Calculated properties

crystal & symmetry & theory & ion-clamped dielectric constant & frequency of the softest optical mode at the Brillouin-zone center [cm^-1] & maximum phonon frequency ω_max at Γ (with NAC) [cm^-1] \\
\hline
La3InO6 & R-3 & r2SCAN & 4.05 & 72 & 560 \\
La2MoO6 & I41/acd & r²SCAN+U & 4.21 & 50 & 917 \\
LiCa3ErO5 & C2 & r2SCAN & 3.55 & 79 & 594 \\